Calculated properties

AgHg2GaTe4 (I-42m), (001) surface
functional: r²SCAN+rVV10
valence band maximum below the vacuum level: 5.2 eV

wurtzite CdS (P63mc)
functional: r²SCAN+rVV10
flatness of the crystal's equilibrium form: 1
average surface energy of the equilibrium crystal shape: 0.634 J m⁻²